Calculated properties

* AuCl₃ in P2₁/c, +3% biaxial strain in the (001) plane, other dimensions held: LDA CBM effective mass 2.02 mₑ
* hexagonal Gd2O3 in P-3m1, +1.6% biaxial strain in the (11-20) plane, other dimensions held: r2SCAN (remark: doubtful) CBM effective mass 1.71 mₑ
* La₂Si₂O₇ in C2/m: PBEsol+SOC CBM effective mass 0.61 mₑ
* SrB₂PtO₆ in R3̄, -1.2% biaxial strain in the (0001) plane: LDA CBM effective mass 2.37 mₑ